With PBEsol on HSE06 geometries, we obtain for Mn incorporated on the Ga sublattice in hexagonal GaN (charge +1, spin 3/2, about Cs symmetry, nucleus: Ga with 4 N at 1.93 to 1.95 Å, 3.23 Å from the atom with the most spin, mean of 2 alike) (remark: the isotropic part lacks core polarization) an isotropic ⁶⁹Ga hyperfine coupling a of 26.9 MHz and an axial ⁶⁹Ga hyperfine coupling b (A∥ = a + 2b) of 2.00 MHz.

Calculations on a defect pair of C incorporated on the O sublattice and Cl incorporated on the O sublattice in β-Ga2O3 (C2/m, #12) (charge 0, spin 1/2, on the O site with 3 Ga at a mean 1.91 Å and the O site with 4 Ga at a mean 2.01 Å, about Cs symmetry, nucleus: Ga with 3 O at 1.84 to 1.88 Å and 1 C at 1.91 Å, 1.91 Å from the atom with the most spin) with DD-PBE0 on HSE06 geometries (remark: this charge is never the stable one; the isotropic part lacks core polarization) yield an isotropic ⁶⁹Ga hyperfine coupling a of -129 MHz and an axial ⁶⁹Ga hyperfine coupling b (A∥ = a + 2b) of 6.58 MHz.